Simulation summary

Within r2SCAN, BaMg2As2 (space group Fddd, #70) is found to have a volume of 27 Å³ per atom.